Compound & System & Functional & Remark & Quadrupole coupling C_Q of ¹⁷O [MHz] \\
\hline
non-crystalline InGaZnO4 formed by cooling at 3 kelvin per picosecond & O atom (bonded to 1 Ga and 2 Zn; 2.77 Å from the defect) at interstitial H (charge -1; as a hydroxyl; nearest metals Ga at 2.2 Å, In at 2.5 Å, Zn at 2.6 Å, Ga at 2.7 Å and Ga at 2.8 Å) & LAK on r2SCAN geometries & such values missed their lab check; a learned potential made the glass; it may ionize in a larger cell; metals trap two of the electrons, and in HSE06 such forms are almost never as stable as charge +1; includes a lasting rearrangement of the glass & 4.21 \\